Task: estimate the one-shot HSE06 on r2SCAN+rVV10 orbitals and geometries result for a free-standing (101) film of 2 cation layers cut from tetragonal (P42/nmc) Hf0.5Zr0.5O2 (indexed on a 3.6 × 3.6 × 5.2 Å cell, Hf and Zr in alternate planes, with 4 H2O taken up on each face per 45 Å² cell) (remark: not checked against measurements; it may have no barrier to the lower form; only metastable).
Answer: energy relative to the bulk monoclinic (P21/c) phase and free H2O at 0 K -23.9 meV per cation